Computed values

O vacancy near the interfaces of HfO2 over SiO2 on Si(001), 0.1 Å into the amorphous HfO2 from interface 2, the first interface of SiO2 with HfO2, at a site bonded to 2 Hf + 1 Si, Fermi level at the VBM of Si, against O2 molecules; hybrid DFT (HSE06) (remark: one site in one model; a nearby site is lower; a lower state of another sort isn't counted; not converged with the cell's size; not checked against measurements); formation energy, charge state 0 5.51 eV
chlorine-modified amorphous InGaZnO4 (bare starting surface, 0.9 substitutions/nm², each replacing one O with 2 Cl), A = 1.16 nm² per surface cell; RPBE//r²SCAN+rVV10 (remark: one patch of a glass that a learned potential made); modification-induced vacuum level shift, measured against the potential deep inside the slab 0.22 eV
clean Si(100)-p(2×2) with buckled dimers, surface Si atom (bonded to 3 Si, and to O of the adsorbate; 0.3 Å below the adsorbate-free surface's top heavy atom) beside reacted MoOCl4 (split into Cl2MoO (on Si) and 2 × Cl (on Si)), at a coverage of 0.85/nm²; r²SCAN on r²SCAN+rVV10 geometries (remark: other products may be lower); ground-state Bader charge of Si 0.58 e; net Bader charge of the core-ionized silicon atom, core-hole charge included -0.16 e
the aqueous cleavage of the Si-F bond of SiH2(SiH3)-F (a cluster model of silicon after a halogen's etch) by water, 3 further explicit waters, in pure water, associative path; r²SCAN-D4/SMD//B3LYP-D4 (remark: this method missed its lab check; in ωB97M-V/SMD it lies below a neighboring minimum, so is no barrier from that side); TS2 free energy vs. free reactants (2 H transfers, 25 °C) 50.2 kJ mol⁻¹; free energy of TS3 with respect to the isolated reactants at 25 °C for Si–F bond cleavage with 2 hydrogen transfers 53.1 kJ mol⁻¹